Simulation summary

compound, space group, case, functional, remark, result
HfTiO4, "P21/c, monoclinic", "+2% uniaxial strain along [100], other dimensions held", GGA-PBEsol, -, mean nearest-neighbour (NN) spacing 1.978 Å; distance from oxygen to the closest atom in its first coordination shell 1.953 Å; longest O bond length in the first coordination shell 2.107 Å
Sc2TiSiO7, "Cm, monoclinic", "-3.6% biaxial strain in the (001) plane, other dimensions held", GGA-PBE, -, mean nearest-neighbour (NN) spacing 1.761 Å; distance from oxygen to the closest atom in its first coordination shell 1.608 Å; longest O bond length in the first coordination shell 2.071 Å
delta-WN, "P-6m2, hexagonal", "+3% biaxial strain in the (0001) plane, other dimensions held", GGA-PBEsol, -, mean nearest-neighbour (NN) spacing 2.222 Å; distance from nitrogen to the closest atom in its first coordination shell 2.222 Å; longest N bond length in the first coordination shell 2.222 Å
Sr2Mn2O5, Pbam, "+1.5% biaxial strain in the (010) plane, other dimensions held", r²SCAN, not the ground state, mean nearest-neighbour (NN) spacing 2.074 Å; distance from oxygen to the closest atom in its first coordination shell 1.896 Å; longest O bond length in the first coordination shell 2.035 Å
WReSe4, -, "free-standing 2D crystal, +1.2% biaxial strain in its plane", r²SCAN, -, mean nearest-neighbour (NN) spacing 2.526 Å; thickness between the outermost atoms 3.670 Å; distance from rhenium to the closest atom in its first coordination shell 2.503 Å; longest Re bond length in the first coordination shell 2.819 Å
Al5PAs4, R3m, "+1% biaxial strain in the (0001) plane, other dimensions held", GGA-PBEsol, -, mean nearest-neighbour (NN) spacing 2.446 Å; distance from arsenic to the closest atom in its first coordination shell 2.467 Å; longest As bond length in the first coordination shell 2.469 Å
InGa5N6, "Cm, monoclinic", on the lattice of InAl5N6, r²SCAN, -, mean nearest-neighbour (NN) spacing 1.913 Å; average of the 4 shortest interatomic distances from the Ga site 1.913 Å
MoReS3Se, "P3m1, trigonal", "-3% biaxial strain in the (0001) plane, other dimensions held", PBE+D3(BJ), -, mean nearest-neighbour (NN) spacing 2.405 Å; distance from molybdenum to the closest atom in its first coordination shell 2.377 Å; longest Mo bond length in the first coordination shell 2.378 Å
Ni4SiGe, P-6m2, on the lattice of Ir4SiGe, GGA-PBEsol, -, mean nearest-neighbour (NN) spacing 2.488 Å; mean first-shell distance at the Ni site 2.710 Å
WMo2, "Fmmm, orthorhombic", on the lattice of NbMo2, GGA-PBE, -, mean nearest-neighbour (NN) spacing 2.762 Å; average of the 8 shortest interatomic distances from the W site 2.777 Å
HfS2, -, "sheet, +3% biaxial strain in its plane", r²SCAN, -, mean nearest-neighbour (NN) spacing 2.572 Å; thickness between the outermost atoms 2.769 Å; distance from hafnium to the closest atom in its first coordination shell 2.572 Å; longest Hf bond length in the first coordination shell 2.572 Å
W4Se5Te3, "Cm, monoclinic", +5.4% shear strain between [100] and [010], PBE+D3(BJ), -, mean nearest-neighbour (NN) spacing 2.580 Å; distance from selenium to the closest atom in its first coordination shell 2.529 Å; longest Se bond length in the first coordination shell 2.561 Å
VWO5, "I4mm, tetragonal", on the lattice of HfWO5, GGA-PBEsol, -, mean nearest-neighbour (NN) spacing 1.906 Å; average of the 5 shortest interatomic distances from the V site 1.940 Å
MoSbF, "P-6m2, hexagonal", on the lattice of MoAsF, PBE+D3(BJ), -, mean nearest-neighbour (NN) spacing 2.552 Å; average of the 9 shortest interatomic distances from the Sb site 2.852 Å
Ga4N, "Pm-3m, cubic", on the lattice of Fe4N, GGA-PBEsol, -, mean nearest-neighbour (NN) spacing 2.003 Å; mean first-shell distance at the Ga site 2.361 Å
Ru2Cu3, "R-3m, rhombohedral", "-1.5% biaxial strain in the (0001) plane, other dimensions held", GGA-PBEsol, -, mean nearest-neighbour (NN) spacing 2.523 Å; distance from ruthenium to the closest atom in its first coordination shell 2.566 Å; longest Ru bond length in the first coordination shell 2.637 Å
1T-CrSe2, -, "+1.5% biaxial strain in the (0001) plane, other dimensions held", rev-vdW-DF2, -, mean nearest-neighbour (NN) spacing 2.492 Å; distance from selenium to the closest atom in its first coordination shell 2.492 Å; longest Se bond length in the first coordination shell 2.492 Å
TiVP4O14, "P1, triclinic", "+2% biaxial strain in the (001) plane, other dimensions held", GGA-PBE, -, mean nearest-neighbour (NN) spacing 1.580 Å; distance from oxygen to the closest atom in its first coordination shell 1.519 Å; longest O bond length in the first coordination shell 1.636 Å
BiSb3S6, -, sheet, GGA-PBEsol, -, mean nearest-neighbour (NN) spacing 2.652 Å; thickness between the outermost atoms 6.523 Å; lattice parameter a 3.888 Å; b 6.794 Å; mean first-shell distance at the S site 2.783 Å
BaY2Zr, P-6m2, "+1% uniaxial strain along [1-100], other dimensions held", GGA-PBEsol, -, mean nearest-neighbour (NN) spacing 3.326 Å; distance from barium to the closest atom in its first coordination shell 3.530 Å; longest Ba bond length in the first coordination shell 3.941 Å
Ge2HfTiO6, P4/mmm, on the lattice of Sn2HfTiO6, GGA-PBEsol, -, mean nearest-neighbour (NN) spacing 2.115 Å; average of the 12 shortest interatomic distances from the Ge site 2.834 Å
SrZrGaSb, Amm2, "+2% uniaxial strain along [100], other dimensions held", GGA-PBE, -, mean nearest-neighbour (NN) spacing 2.942 Å; distance from zirconium to the closest atom in its first coordination shell 2.949 Å; longest Zr bond length in the first coordination shell 2.972 Å
TaWTe4, "P-6m2, hexagonal", +2.25% shear strain between [1-100] and [0001], rev-vdW-DF2, -, mean nearest-neighbour (NN) spacing 2.768 Å; distance from tantalum to the closest atom in its first coordination shell 2.788 Å; longest Ta bond length in the first coordination shell 2.795 Å
Sn3SSe2, "I4/mmm, tetragonal", on the lattice of Pb3SSe2, GGA-PBEsol, -, mean nearest-neighbour (NN) spacing 2.970 Å; average of the 6 shortest interatomic distances from the Sn site 3.019 Å